First-principles data

DFT-r2SCAN predicts that the (001) surface of SrPtIn2 (Cmcm) (ending in In over SrPt) has an outer atoms move out from slab middle (In) of -0.06 Å.
DFT-r2SCAN gives the (001) facet of Pt2LaGe2 (P21/c) (Pt-terminated, with LaPtGe beneath) an outer atoms move out from slab middle (Pt) of -0.46 Å.
r²SCAN+rVV10 predicts that the (110) facet of BeHgTe2 (I-42d) (Te-terminated, with HgBe beneath) has an outer atoms move out from slab middle (Te) of 0.19 Å.
DFT-r2SCAN predicts that the (110) surface of RuAl6 (Cmcm) (ending in Al over 2 Al) has an outer atoms move out from slab middle (Al) of -0.04 Å.